Simulation summary

Al(CH3)3F/Mo(110) was studied in rev-vdW-DF2 (remark: some starts fell apart, so it may be short-lived), where its Al-F bond length within the adsorbate equals 1.79 Å.

The reaction Ru(C6H6)(chd) → Ru(C6H6)* + chd (Ru(C6H6)(chd) = (benzene)(1,3-cyclohexadiene)ruthenium) on Cu2O(100) with 5.6 bridging OH per nm² (a model of copper's native oxide) (1.43 nm² cell) was studied in r2SCAN+rVV10 (remark: this method missed its lab check on barriers; a lower path may exist; from a constrained structure, not a true saddle), where its activation barrier (from the adsorbed state) equals 2.79 eV and its transition-state energy (relative to the separated reactants) equals 1.79 eV.